Task: estimate the DFT-r2SCAN result for RhAl (CsCl prototype), Σ3 (111)[1-10] symmetric tilt grain boundary, Cl on Al site (substituting on the most compressed Al site, one solute atom per 0.61 nm²) (remark: not checked against measurements; the solute relaxes over 1 Å off that site).
Answer: segregation energy from a substitutional site in bulk RhAl (negative if bound) -0.39 eV